Simulation summary

[PBE0] In1 P1: computed min. direct gap = 2.003 eV [lab value: band gap 1.35 eV (sphalerite, at Γ)]
[DFT (PBE)] tetragonal Ba2 I1 Sb1 [P4/mmm, tetragonal], +2.4% biaxial strain in (001), no Poisson relaxation (remark: without LO-TO splitting): ω_max(Γ) = 108 cm-1